[PBEsol on r2SCAN+rVV10 geometries] free-standing ZrO2 slab (parent phase: polar orthorhombic Pca21, orientation: (101), cation layers: 6), polar axis ∥ c, adsorbate-free (remark: not checked against measurements): bulk energy of the parent phase with respect to monoclinic P21/c bulk = 52.3 meV per cation
[PBEsol on r2SCAN+rVV10 geometries] isolated slab with 6 metal-atom layers built from bulk P42/nmc HfO2 in the (110) orientation, each surface loses 2 O per 26 Å² cell and gains 2 F per O lost, hkl referred to a 3.6 × 3.6 × 5.2 Å cell (remark: not checked against measurements): bulk energy of the parent phase with respect to monoclinic P21/c bulk = 134.8 meV per cation
[PBEsol on r2SCAN+rVV10 geometries] free-standing Hf0.5Zr0.5O2 slab (parent phase: polar orthorhombic Pca21, orientation: (111), cation layers: 5), P along c, Hf and Zr ordered on alternate planes, F substituted for 1 O per 45 Å² on each face, 2 F per O removed (remark: not checked against measurements): bulk energy of the parent phase with respect to monoclinic P21/c bulk = 55.2 meV per cation, vacuum level difference between the polar faces (positive minus negative) = -1.36 eV